Ba₃Si₄ (P4₂/mnm), (001) surface, outermost layer half a layer of Ba, subsurface Ba, from the bulk band edges
functional: r2SCAN
ionization energy: 2.51 eV